DFT results

B3BiC3PdSc2 (space group #143) was studied in Boltzmann equation in r²SCAN (remark: without scattering by electrons), where its maximum-to-minimum directional phonon thermal conductivity ratio at 300 K from the r²SCAN functional equals 27.6 and its smallest principal value of the lattice thermal conductivity tensor at 300 K calculated with the r²SCAN functional equals 1.02 W/(m K).